Q: What does optB88-vdW//rev-vdW-DF2 give for CHCHCCH(a) → CHCCHC(a) + H(a) on the Ru(10-11) facet (remark: not checked against measurements)?
A: The reaction energy (each species adsorbed separately) is -0.21 eV.

Task: estimate the optB88-vdW//rev-vdW-DF2 result for CHCC* dissociation into CH* and C2* on Mo(321) (remark: not checked against measurements).
Answer: reaction energy (each species adsorbed separately) -0.16 eV

Task: estimate the optB88-vdW//r2SCAN+rVV10 result for the reaction O-H* + InMe3 → O-InMe2* + CH4 (InMe3 = trimethylindium) on a-SiO2 with a surface OH coverage of 4.1 per nm² (lateral cell area: 1.45 nm²) (remark: not checked against measurements; one patch of a glass that a learned potential made; the slab has a lower form).
Answer: reaction energy (from the separated reactants to the adsorbed products) -2.19 eV, reaction energy (from the separated reactants to the separated products) -2.00 eV and desorption energy of the gaseous product 0.19 eV

Task: estimate the RPBE//rev-vdW-DF2 result for the reaction Rh(Me-amd)(CO)2* + O* → Rh(CH3NC(CH3)NCH2)(CO)2* + OH* on Rh(111) (Me-amd: N,N'-dimethylacetamidinate) (remark: this method puts whole depositions too far uphill; a bond is so stretched that an adsorbate may be little more than its pieces; a ligand is bound by another atom than usual).
Answer: reaction energy (each species adsorbed separately) 0.41 eV